Simulation summary

AlN (P63mc) at a doping level of 1.3×10²¹ cm⁻³ (2.78% substitution of Al by Si), periodic array of neutral dopants, at the undoped r2SCAN lattice, site symmetry m by r2SCAN (remark: not checked against measurements; another form is close in energy, and other methods may prefer it) => ⟨dNN⟩ around Si 1.837 Å, distance from Si to its closest neighboring atom 1.806 Å, max. Si NN distance 1.924 Å, magnitude of the Si off-centring from the lattice site 0.21 Å, supercell magnetic moment per dopant atom 1 Bohr magnetons, avg. NN bond length of the replaced host atom (undoped) 1.891 Å